First-principles data

Crystal, Space group, System, Method, Remark, Principal ¹¹B hyperfine value (smallest in size) [MHz], Principal ¹¹B hyperfine value (middle in size) [MHz], Principal ¹¹B hyperfine value (largest in size) [MHz], Core-polarization part of the isotropic ¹¹B hyperfine coupling [MHz]
boron nitride (BN), F-43m, "V_B–O_N complex, charge -1, spin 1/2, about Cs symmetry, nucleus: B with 4 N at 1.47 to 1.59 Å, 3.06 Å from the atom with the most spin, mean of 2 alike", HSE06 hybrid DFT, in a test radical the isotropic part was over 25% off the all-electron value, -2.12, -3.99, -4.67, 0.39